Calculated properties

Nb$_{2}$Pt$_{2}$S$_{7}$Te (Pm) by r2SCAN+D3(BJ) -> mean distance from the Pt site to its 6 nearest neighbours 2.466 Å
Pt$_{2}$Hg$_{3}$Se$_{2}$Te$_{3}$ (C2/m) by r2SCAN meta-GGA -> mean distance from the Pt site to its 6 nearest neighbours 2.693 Å